Calculated properties

ThMo2O8 (I4/m), (103) surface
functional: r²SCAN
surface energy per unit area: 0.3 J/m^2

monoclinic CdLiNaGeS4 (Pc)
functional: HSE06+D3
V/N: 22 Å³/atom

tetragonal Cr16AuBi3Ag3NaO56 (I4)
functional: r²SCAN
V/N: 15 Å³/atom

monoclinic Y2La4O9 (C2/m)
functional: r²SCAN
V/N: 15 Å³/atom

rhombohedral Cu8Ba8KP8 (R3m)
functional: r²SCAN+rVV10
net magnetization: 0.0 Bohr magnetons per atom

cubic pyrochlore Y2Ge2O7, neutral O vacancy defect (Vac_O), O-rich
functional: HSE
formation energy: 5.3 eV

NaZr5N7 (Cmcm)
functional: HSE
calculated minimum direct band gap: 0.79 eV
calculated electronic band gap Eg with SOC included: 0.79 eV

orthorhombic Bi5La3O8I4Cl4 (Cmm2)
functional: DD-RSH-CAM with spin-orbit coupling
calculated difference between the lowest direct and fundamental band gaps (E_dir − Eg) in DD-RSH-CAM: 0.02 eV

trigonal Zn2BaAs2 (P-3m1)
functional: r²SCAN+rVV10
net magnetization: 0.0 Bohr magnetons per atom

tetragonal Ni2TcV5 (P-4m2)
functional: r²SCAN
E_f: -0.2 eV per atom

monoclinic Cs2TeCl2F4 (C2/c)
functional: r²SCAN
E_f: -2.3 eV per atom

trigonal Au2Hf3B4 (P-3m1)
functional: r²SCAN
ρ: 13.77 g/cm³
decomposition energy (negative if stable): 99 meV atom⁻¹
energy of cohesion: 6.45 eV per atom
density of states at the Fermi level: 0.31 per eV per atom

monoclinic ScLuC (C2/m)
functional: r²SCAN
V/N: 19 Å³/atom

monoclinic NiScEr(210) surface (Pm), no spin
functional: r²SCAN
surface energy per unit area: 1.4 J/m^2

orthorhombic ScLiS2 (Pmmn)
functional: r²SCAN+rVV10
net magnetization: 0.0 Bohr magnetons per atom

orthorhombic Ti7N8 (Fmm2)
functional: r²SCAN
V/N: 10 Å³/atom